First-principles data

| Crystal | Space group | System | Method | Result |
|---|---|---|---|---|
| Ni6ZnAl8 | R-3 | (10-10) surface, ending in Ni6ZnAl8 over Ni6ZnAl8 | r²SCAN | outward relaxation of surface Ni atoms relative to the slab center -0.08 Å; outward relaxation of surface Zn atoms relative to the slab center 0.06 Å |
| O9 P2 Sr2 Ti1 | Cc, No. 9 | $\mathrm{N_{O}}$, 4a site at (0.38, 0.13, 0.29) | HSE | triple donor level (3+/2+) above E$_v$ 0.20 eV; triple donor level (3+/2+) below E$_c$ 4.34 eV |
| zircon (ZrSiO$_4$) | - | (110) surface plane, outermost layer 2 O, subsurface ZrSi, from the bulk band edges | r²SCAN | ionisation energy 8.42 eV |
| c-zirconium(IV) nitride | - | $\mathrm{S_{N}}$ | r2SCAN with HSE06 band edges | donor level (+/0) above E$_v$ 1.56 eV; donor level (+/0) below E$_c$ 0.00 eV |